DFT results

Calculations on sulvanite-type TaCu3Se4 with DD-r2SCANH with spin-orbit coupling yield a DD-r²SCANH direct–fundamental gap difference Eg,dir − Eg of 0.54 eV.
With HSE06, we obtain for Cs2SrCaCl6 in Fm-3m a theoretical E_gap of 6.61 eV.
Calculations on AgNa2P in Cmcm, orthorhombic with HSEsol yield an E_f of -0.37 eV per atom.
With r2SCAN, we obtain for NaBa2TcO6 in Fm-3m a theoretical E_gap of 1.48 eV.